| Formula | Space group | Case | Theory | Bulk modulus B<sub>0</sub> [GPa] |
|---|---|---|---|---|
| CaPdPb4 | Cmcm | - | PET-OMat-S (machine-learned potential) | 42 |
| TlScS<sub>2</sub> | R-3m | - | PBEsol | 57 |
| In<sub>2</sub>YNaCl<sub>6</sub> | R3 | - | PET-OMat-S (machine-learned potential) | 14 |
| CdGa2S2Se2 | P1 | on the lattice of MnGa2S2Se2 | PET-OMat-S (machine-learned potential) | 43 |
| Al6BP7 | R3m | - | PET-OMat-S (machine-learned potential) | 87 |
| Ca2PbI6 | P-31m | - | PBEsol+D3(BJ) | 21 |
| RuCuCo2Al4 | I4/mmm | - | PBEsol | 184 |
| Si<sub>3</sub>CSe<sub>8</sub> | C2 | - | PBEsol | 17 |
| InMnNb | P6<sub>3</sub>/mmc | - | MACE-MPA-0 (machine-learned potential) | 117 |
| Pd<sub>3</sub>W | Pm-3n | at the lattice parameters of WNi<sub>3</sub> | PBEsol | 713 |
| CdHg2Zn2Te5 | R3m | - | Stillinger-Weber (force field) | 47 |
| Nb8Mn | I4/mmm | - | r²SCAN | 182 |